First-principles data

LDA predicts that H in Cu containing 10 ppm Ti at 500 °C has an E_mig of 0.406 eV and a binding energy of the trap of 0.118 eV. LDA predicts that H in Rh containing 5 ppm Ir at 160 °C has an E_mig of 0.557 eV, a binding energy of the trap of -0.00795 eV, a log10 of the apparent diffusivity in m²/s of -12.81 and a log₁₀ of the permeability Φ in mol/(m·s·Pa^0.5) of -12.70.